Calculated properties

- baddeleyite (zirconia), Au incorporated on the Zr sublattice, charge -2, spin 1/2, about C1 symmetry, nucleus: Zr with 7 O at 2.07 to 2.30 Å, 3.05 Å from the atom with the most spin: HSE06 (remark: not checked against measurements) ⁹¹Zr quadrupole coupling constant C_Q -20.7 MHz, asymmetry parameter η 0.68